DFT results

AgCuF4 (P2_1/c), shear strain of +2.4% between the [001] and [010] directions by PET-OMat-S+D3(BJ) (machine-learned potential) -> strain energy per atom 0.150 meV atom⁻¹, shear component of the stress tensor 0.156 GPa
NaCo3F7 (C2/c) by r2SCAN meta-GGA -> maximum local spin moment 2.780 μ_B